DFT results

aqueous Ga-P scission with H$_{3}$PO$_{4}$ as the etching species (Ga(OH)$_{2}$(H$_{2}$O)-PH$_{2}$ cluster for GaP) (1 further explicit water, etchant at 1 mol/L, a path on which the metal first binds the new group) was studied in PBE0-D3(BJ)/SMD//B3LYP-D4 (remark: this method missed its lab check; in ωB97M-V/SMD it lies below a neighboring minimum, so is no barrier from that side; includes the metal's uptake of water; the metal may hold too few waters), where its G(TS3, Ga-P breaking) − ΣG(isolated reactants) at 25 °C equals -26.8 kJ mol⁻¹.